First-principles data

cinnabar mercury telluride / rev-vdW-DF2 (remark: doubtful) / conduction-band effective mass 0.76 m₀; vs experiment: HgTe (F-43m): electron mass 0.029 m_e (5.1e+17 carriers per cm³, 300 K, at Fermi level, degenerate n-type, transverse magnetic field thermopower)
orthorhombic Pb2CdS3 (lead cadmium sulfide) (#71) / LAK (remark: doubtful) / conduction-band effective mass 0.28 m₀
monoclinic Y2Si2Se7 (#12) / DFT-PBEsol / conduction-band effective mass 0.29 m₀
triclinic C26H10N4Se4 (#2), cell parameters taken from C26H10N4S4 / rVV10 (remark: doubtful: the gap is so narrow that the bands may be inverted) / conduction-band effective mass 1.08 m₀
K5AgO2Po (P4/mmm) / WC / conduction-band effective mass 0.41 m₀
rhombohedral Mg4Zn3O7 (magnesium zinc oxide) (#166) / DFT-PBEsol / conduction-band effective mass 0.31 m₀
monoclinic CsMg2I5 (cesium magnesium iodide) (#5) / GAM / conduction-band effective mass 0.33 m₀
tetragonal NaCu2VTe4 (sodium copper vanadium telluride) (#111) / SCAN / conduction-band effective mass 1.90 m₀
tetragonal BeCu2F4 (beryllium copper fluoride) (#121) / optB88-vdW / conduction-band effective mass 0.72 m₀
tetragonal NaHTe (#129) / r²SCAN+D3(BJ) / conduction-band effective mass 1.09 m₀
rhombohedral ZrTiPd2Si2 (zirconium titanium palladium silicide) (#160), +1.6% equibiaxial strain in (11-20) / r²SCAN+rVV10 (remark: doubtful) / conduction-band effective mass 1.03 m₀
rhombohedral Ba2PdSe (barium palladium selenide) (#166) / rMS-RPBEl / conduction-band effective mass 0.32 m₀